Simulation summary

Compound, Symmetry, System, Functional, Remark, Q at fixed vacancy concentration [eV]
hexagonal tantalum(III) nitride, "P-62m, #189", "iron diffusion by exchange with a vacancy, substituting for Ta, as a complex with a vacant Ta site", r²SCAN, this method missed its lab check; may not be converged with the cell's size, 3.88